Simulation summary

Task: estimate the DFT-HSE06 result for ScZrAu<sub>6</sub> (P4/mmm) (on the lattice of ScZrRh6).
Answer: calculated E<sub>gap</sub> 0.00 eV

Task: estimate the DFT-r2SCAN result for Ru<sub>2</sub>CuNi (Pmm2).
Answer: calculated E<sub>gap</sub> 0.00 eV

Task: estimate the DFT-PBEsol result for RbNaIn<sub>2</sub>Si<sub>2</sub> (P4mm).
Answer: calculated E<sub>gap</sub> 0.00 eV

Q: What does r2SCAN+rVV10 give for W4MoC4 (I4/m) (on the lattice of Ta4MoC4)?
A: The calculated E<sub>gap</sub> is 0.00 eV.

Task: estimate the DFT-HSE06 result for CuAu<sub>2</sub>BiIn (P3m1).
Answer: calculated E<sub>gap</sub> 0.00 eV

Q: What does DFT-HSE06 give for Cd<sub>2</sub>SnSiP<sub>4</sub> (I-4)?
A: The calculated E<sub>gap</sub> is 1.96 eV.

Task: estimate the DFT-PBEsol result for In<sub>2</sub>GaN<sub>2</sub>As (P3m1) (+4.5% shear strain between [1-100] and [11-20]).
Answer: calculated E<sub>gap</sub> 0.00 eV

Task: estimate the MS-B86bl result for Mn2PtGe (P4/mmm).
Answer: calculated E<sub>gap</sub> 0.00 eV